compound	system	method	remark	result
polar orthorhombic (Pca21) HfO2 with Sr on 3.12% of the cation sites and compensating vacancies on 1.56% of the O sites	(001) film at -1% biaxial strain, one quasi-random Hf31SrO63 cell, single domain, axis 1 the long one and 3 along the polarization as counted from fluorite	LDA	not checked against measurements	out-of-plane d33,f of a substrate-clamped film -3.09 pm/V
gaseous Bi(NH2)	name: amidobismuth	r²SCAN-D4//ωB97X-D3(BJ)	the singlet is spin-contaminated, so the true gap is probably about twice this	S–T gap E_singlet − E_triplet (without ZPVE) 0.26 eV